DFT results

a single Mo adatom at a close-packed step, with Ag in every second site of its edge, of Mo(110) by transition-state theory on RPBE with r2SCAN+rVV10's prefactor (remark: the same calculation in r2SCAN+rVV10 missed its lab check on barriers; the adatom is metastable, as it's lower once it enters or rearranges the surface; the added element's arrangement is assumed; the prefactor is assumed, and may be tenfold off) → exchange-mediated step-descent rate per path, 25 °C 19000 s⁻¹, exchange-mediated step-descent rate per path, 100 °C 780000 s⁻¹, exchange-mediated step-descent rate per path, 250 °C 5.3e+07 s⁻¹, exchange-mediated step-descent rate per path, 400 °C 5.5e+08 s⁻¹
lone iridium adatom at an A step on Ir(111) whose edge has nickel in every second site by transition-state theory on PBEsol (remark: the same calculation in r2SCAN+rVV10 missed its lab check on barriers; the adatom is metastable, as it's lower once it enters or rearranges the surface; the added element's arrangement is assumed; the prefactor is assumed, and may be tenfold off) → exchange-mediated step-descent rate per path, 25 °C 1.3e+09 s⁻¹, exchange-mediated step-descent rate per path, 100 °C 6.1e+09 s⁻¹, exchange-mediated step-descent rate per path, 250 °C 3.6e+10 s⁻¹, exchange-mediated step-descent rate per path, 400 °C 9.8e+10 s⁻¹
lone copper adatom at an A step on Cu(111) whose edge has tantalum in every second site by transition-state theory on RPBE with r2SCAN+rVV10's prefactor (remark: the same calculation in r2SCAN+rVV10 missed its lab check on barriers; the added element's arrangement is assumed; the prefactor is assumed, and may be tenfold off) → exchange-mediated step-descent rate per path, 25 °C 1.3e+10 s⁻¹, exchange-mediated step-descent rate per path, 100 °C 3.6e+10 s⁻¹
single Co adatom at an A step (with a square microfacet) of Al(111) by transition-state theory on PBEsol with r2SCAN+rVV10's prefactor (remark: the same calculation in r2SCAN+rVV10 missed its lab check on barriers; the adatom is metastable, as it's lower once it enters or rearranges the surface; the prefactor is assumed, and may be tenfold off) → exchange-mediated step-descent rate per path, 25 °C 1.4e+08 s⁻¹, exchange-mediated step-descent rate per path, 100 °C 1e+09 s⁻¹, exchange-mediated step-descent rate per path, 250 °C 1.1e+10 s⁻¹, exchange-mediated step-descent rate per path, 400 °C 3.9e+10 s⁻¹
isolated Ru adatom at the A-type step (square microfacet) of Ru(0001), with every third edge site occupied by Ag by transition-state theory on PBEsol (remark: the same calculation in r2SCAN+rVV10 missed its lab check on barriers; the adatom is metastable, as it's lower once it enters or rearranges the surface; the added element's arrangement is assumed; the prefactor is assumed, and may be tenfold off) → exchange-mediated step-descent rate per path, 25 °C 22000 s⁻¹, exchange-mediated step-descent rate per path, 100 °C 970000 s⁻¹, exchange-mediated step-descent rate per path, 250 °C 7.2e+07 s⁻¹, exchange-mediated step-descent rate per path, 400 °C 7.9e+08 s⁻¹
lone rhodium adatom at an A step on Rh(111) whose edge has titanium in every second site by transition-state theory on r2SCAN+rVV10 with PBEsol's prefactor (remark: this method missed its lab check on barriers; the slab's magnetism may be an artefact; the added element's arrangement is assumed; the prefactor is assumed, and may be tenfold off; only a scale, as the barrier is under 3 kT) → exchange-mediated step-descent rate per path, 25 °C 9.9e+11 s⁻¹, exchange-mediated step-descent rate per path, 100 °C 1.2e+12 s⁻¹, exchange-mediated step-descent rate per path, 250 °C 1.4e+12 s⁻¹, exchange-mediated step-descent rate per path, 400 °C 1.6e+12 s⁻¹